Computed values

At the HSE06 level, a Ga vacancy with added 2 H near the interface of SiO2 on the polar faces of GaN (3.3 Å deep in GaN, interface 1, Ga-face (0001) GaN/SiO2) (remark: one site in one model; a broken-symmetry spin state) shows a M_tot (spin) for charge state +1 of 0.00 μ_B and a maximum Hirshfeld spin moment on a single atom (N), charge state +1 of -0.79 μ_B.